DFT results

Crystal & Space group & System & Functional & Remark & Result \\
\hline
reaction Rh(acac)(cod)* → Rh(cyclo[CH2CH2CHCHCH2CHCHCH])(acac)* + H* on Rh(211) precovered with 11.2 B per nm² & - & 1.78 nm² cell, acac: acetylacetonate, cod: 1,5-cyclooctadiene & harmonic transition-state theory on rev-vdW-DF2 & this method missed its lab check on clean surfaces' barriers; the surface itself rearranges; the barrier may be far too high, as the path may not begin at the reactant's lowest pose; may be too fast, as any rise to the separated fragments isn't counted & log10 of the forward rate constant in s⁻¹ (200 °C) 5.2; log10 of the forward rate constant in s⁻¹ (300 °C) 6.6; log10 of the forward rate constant in s⁻¹ (400 °C) 7.5 \\
a-SiO$_2$ of ordinary density, built by bond switching, containing one interstitial Ir atom & - & total cell charge +2, mean over cells of the lowest-energy site & r2SCAN & the glass is a bond-switching model & Bader charge of Ir 1.09 e; net spin moment 1 μB \\
hafnium(IV) carbide (HfC) & No. 225 & In diffusion by exchange with a vacancy, Hf-site substitutional–vacancy pair, vacancy also on the Hf site & RPBE on r2SCAN geometries & the same calculation in r2SCAN missed its lab check; a lower resting form isn't counted; a lower path may be missing & activation energy of diffusion at a fixed vacancy concentration 3.18 eV \\
clean (10$\bar{1}$0) surface of β-Si$_3$N$_4$ & - & surface N atom (bonded to 4 Si; 1.9 Å below the adsorbate-free surface's top heavy atom; one of 3 alike) beside intact adsorbed HNMe2, adsorbate coverage of 0.76 per nm² & r2SCAN+rVV10 & a bond of the surface opens & shortest bond length N-Si 1.84 Å; longest bond length N-Si 2.08 Å \\
hydroxylated α-cristobalite SiO$_2$(101) (single silanols, 4.9 OH/nm²) & - & surface O atom (bonded to H and Si, and to Al of the adsorbate; donating an H bond to O; 0.1 Å below the adsorbate-free surface's top heavy atom) beside the adsorbed product of the step O-AlMe2* + N2H4 → O-AlMe(NHNH2)* + CH4 (earlier: AlMe3 monomer binds at O-H and loses Me as CH4), adsorbate coverage of 0.61 per nm² & r2SCAN ΔSCF on r2SCAN+rVV10 geometries & its lab check passed, but had no case like this; the product may have lower forms & core-level O 1s binding energy (from the vacuum level of the adsorbate-free surface, calibrated to one measured line) 539.42 eV; core-level O 1s binding-energy shift (relative to the substrate's own line) 1.45 eV; initial-state part of the O 1s shift (relative to the substrate's own line) 1.32 eV; final-state (screening) part of the O 1s shift (relative to the substrate's own line) 0.13 eV \\
fluorinated monoclinic HfO2(001), with 7.6 bridging F per nm² & - & C atom (bonded to 3 F and C; C-F 1.33 to 1.37 Å, C-C 1.52 Å) of intact adsorbed hexafluoroacetylacetone (enol), coverage 0.95 per nm² & r2SCAN on r2SCAN+rVV10 geometries & one of several forms of this termination; the surface is metastable, as it has a lower form; at best metastable, as a reacted form is lower & Bader charge of C (ground state) 1.83 e; Bader charge of C (with the core hole, counting its charge) 0.87 e; adsorbate's gain of Bader electrons with the core hole (which overstates the charge transfer) 0.15 \\
amorphous In-Zn oxide (In:Zn = 2:1) & - & O atom (bonded to 3 In; to 3 In and 1 Zn without the defect; 1.89 Å from the defect) at an O vacancy (charge +2; the missing O was bonded to 4 In; nearest metals In at 2.4 Å, In at 2.5 Å, In at 2.5 Å, In at 2.7 Å and Zn at 3.5 Å) & HSE06 on r2SCAN geometries & such values missed their lab check; a learned potential made the glass; the sign means little, as η is near 1 & quadrupole coupling C_Q of ¹⁷O -5.17 MHz \\
mono-F-terminated Ge(110), one F per top-layer Ge & - & etch step (*Ge)GeF3 + H(g) → *Ge• + GeHF3(g) (H• breaking the last Ge-Ge back bond; once the site has reacted with 2 F2), 1.36 nm^2 surface supercell & rev-vdW-DF2//r2SCAN+rVV10 & r2SCAN+rVV10 missed its lab check on barriers; a barrierless path may exist; other bonds change too; semilocal DFT tends to lower or remove radicals' barriers & reverse barrier (from the adsorbed products) 2.71 eV; overall barrier (largest rise from any state to a later one, desorption included) 0.47 eV \\
amorphous Ga-Zn oxide (Ga:Zn = 1:1) & - & O atom (bonded to 2 Ga and 1 Zn at 1.85 to 1.99 Å), defect-free, quenched sample 6 & LAK on r2SCAN geometries & such values missed their lab check; a learned potential made the glass & quadrupole coupling C_Q of ¹⁷O 4.46 MHz \\
amorphous In-Ga-Zn-O (In:Ga:Zn = 3:2:1) & - & O atom (neighbours Ga at 1.82 Å (which has 4 O), Zn at 1.97 Å (5 O), In at 2.13 Å (6 O)), undefected host, quenched structure no. 2, broadening width 1 eV, energies corrected to reproduce the experimental peak in ZnO & r2SCAN with a full core hole & not checked against measurements; a learned potential made the glass & peak cross-section of the O K-edge absorption (1st of 2 peaks) 0.95 Mb; peak cross-section of the O K-edge absorption (2nd of 2 peaks) 1.09 Mb \\
a free-standing (001) film of 6 cation layers cut from monoclinic (P21/c) Hf0.5Zr0.5O2 & - & Hf and Zr in alternate planes, 2×1 cell, bare, doped with 2 Ga for Hf and 1 O vacancy per 53 Å² cell, dopants in the outermost cation layer at the face with the lower vacuum level before doping & one-shot HSE06 on r2SCAN+rVV10 orbitals and geometries & not checked against measurements & solution energy (taking up β-Ga2O3 and giving off monoclinic HfO2) -0.169 eV per Ga \\
the gas-phase abstraction ScCp2Cl + H → ScCp2 + HCl & - & - & transition-state theory with Eckart tunneling on PBE0-D3(BJ)//ωB97X-D3(BJ) & not checked against measurements & log10 of the rate constant in cm³ molecule⁻¹ s⁻¹ (100 °C, high-pressure limit) -15.2; log10 of the rate constant in cm³ molecule⁻¹ s⁻¹ (200 °C, high-pressure limit) -14.0; log10 of the rate constant in cm³ molecule⁻¹ s⁻¹ (300 °C, high-pressure limit) -13.3; log10 of the rate constant in cm³ molecule⁻¹ s⁻¹ (400 °C, high-pressure limit) -12.9 \\
Ti5Si3 & P63/mcm & C trapped at a vacancy of Ti, the lowest of the inequivalent Ti sites, C next to 5 Ti & r2SCAN & - & vibrational energy ħω of C in the fixed host (lowest of three modes) 51 meV; vibrational energy ħω of C in the fixed host (middle of three modes) 65 meV; vibrational energy ħω of C in the fixed host (highest of three modes) 65 meV \\
Ta$_3$N$_5$ (amorphous) & - & reaction Ta-N + H2 → Ta-H + H-N of one molecule with one Ta-N bond, mean from a sample of 3 typical bonds & rev-vdW-DF2 on r2SCAN+rVV10 geometries & the same calculation in r2SCAN+rVV10 missed its lab check on reaction energies; a learned potential made the glass; the search is unsure in glasses with a metal; many such bonds gave no path; at some sites the attacked bond doesn't fully break & reaction energy (from the free gas and the empty glass, negative if favourable) 0.85 eV \\
the reaction Si3H8* + Br* → SiH3SiH2SiH2* + HBr* on Si-terminated HfSi(210) (axes b < c < a) & - & - & r2SCAN+rVV10//rev-vdW-DF2 & not checked against measurements; an adsorbate has partly split & reaction energy (each species adsorbed separately) 1.24 eV \\
hydroxylated hexagonal La2O3(0001), with 10.0 OH per nm² & - & surface O atom (bonded to 3 La, and to Hf of the adsorbate; 0.3 Å below the adsorbate-free surface's top heavy atom) beside the adsorbed product of the step O-H* + O-Hf(C5H5)(NMe2)2* → (O)2Hf(C5H5)(NMe2)* + HNMe2 (earlier: HfCp(NMe2)3 binds at O-H and loses NMe2 as HNMe2), coverage 0.83 per nm² & r2SCAN+rVV10 & one of several forms of this termination; the surface is metastable, as it has a lower form; the product may have lower forms & shortest bond length O-La 2.49 Å; longest bond length O-La 2.97 Å; bond length O-Hf (to the adsorbate) 1.93 Å \\
bare, unpassivated (100) MgO & - & surface Mg atom (bonded to H and 5 O; level with the adsorbate-free surface's top heavy atom) beside intact adsorbed SiH2(NEt2)2, adsorbate coverage of 0.57 per nm² & r2SCAN+rVV10 & - & bond length Mg-H 2.02 Å; shortest bond length Mg-O 2.03 Å; longest bond length Mg-O 2.21 Å \\
a-In-Zn-O (cation ratio In:Zn = 5:1) & - & O atom (bonded to 3 In and 1 Zn; 3.68 Å from the defect) at interstitial H (charge -1; as a hydroxyl; nearest metals Zn at 2.4 Å, Zn at 2.4 Å, Zn at 2.5 Å, In at 2.5 Å and In at 3.1 Å) & r2SCAN & such values missed their lab check; a learned potential made the glass; metals trap two of the electrons, and in HSE06 such forms are almost never as stable as charge +1; includes a lasting rearrangement of the glass & quadrupole coupling C_Q of ¹⁷O -1.92 MHz; field-gradient asymmetry η 0.79 \\
HCl-modified α-MoO$_3$(010) (5.4 molecules/nm² adsorbed on the bare surface) & - & 1.29 nm^2 surface supercell & r2SCAN+rVV10 & a rebuilt layer, which a real surface needn't reach; the slab may be too thin & shift of the vacuum level from the unmodified surface (against the potential deep in the slab) -0.43 eV \\
one Ni atom filling a single Sc vacancy in the top atomic layer of the Sc-terminated (010) facet of ScSi & - & unit-cell axes c < a < b & RPBE on rescaled rev-vdW-DF2 geometries & the same calculation in rev-vdW-DF2 missed its lab check on pure metals & substitution energy (Ni taken from ferromagnetic solid Ni, Sc returned to solid Sc) 1.28 eV; segregation energy (from the like site 4.8 Å deep, negative if this site is favored) -0.85 eV \\
Mo interstitial in a-Ge$_2$As$_3$Se$_5$ & - & net charge +1, mean of the cells & r2SCAN & a learned potential made the glass & Bader charge of Mo (at the transition state of migration) 1.02 e; net spin moment (at the transition state of migration) 2 μB; distance from Mo to its nearest atom (at the transition state of migration) 2.45 Å; strain energy of the glass (at the transition state of migration) 3.59 eV \\
SiH$_2$Cl$_2$ adsorbed on AlN(10$\bar{1}$0) with one OH on each top Al and one H on each top N & - & not dissociated, surface concentration 1.08E14 cm-2 & ωB97M-V//r2SCAN+rVV10 & not checked against measurements; the surface is metastable, as it has a lower form & adsorption energy (negative if bound) -0.58 eV \\
a single Al adatom at a close-packed step of Nb(110) & - & - & transition-state theory on r2SCAN+rVV10 with PBEsol's prefactor & this method missed its lab check on barriers; the slab's magnetism may be an artefact & rate per path of hopping along the step's foot (25 °C) 450000 s⁻¹; rate per path of hopping along the step's foot (100 °C) 1.1e+07 s⁻¹; rate per path of hopping along the step's foot (250 °C) 4.6e+08 s⁻¹; rate per path of hopping along the step's foot (400 °C) 3.5e+09 s⁻¹ \\
W vacancy near the interface of amorphous HfO$_2$ on monolayer WS$_2$ & - & 3.1 Å into the monolayer WS2 from interface 2, at a site bonded to 6 S, Fermi level at the VBM of monolayer WS2, against bcc W & r2SCAN+rVV10 & one site in one model; the carrier is trapped on other atoms nearby; not converged with the cell's size; not checked against measurements & formation energy (charge +1) 6.68 eV \\